| Crystal | System | Theory | Remark | Mean energy of the second-lowest Sc d level in the conduction band relative to the VBM [eV] | Bottom of the second Sc d level from the bottom in the conduction band, referenced to the valence band maximum [eV] | Maximum energy of the second-lowest Sc d level within the conduction band above the VBM [eV] | Second-lowest CB Sc d level occupation [%] | on-site Sc contribution to the second-lowest Sc d state in the conduction band [%] |
|---|---|---|---|---|---|---|---|---|
| InAs (F-43m) with Sc on 1.56% of the In sites (2.8×10²⁰ cm⁻³) | periodic array of neutral dopants, at the undoped r2SCAN+rVV10 lattice, no spin-orbit coupling | TASK on r2SCAN geometries | not checked against measurements | 2.73 | 2.64 | 2.92 | 0.0 | 40 |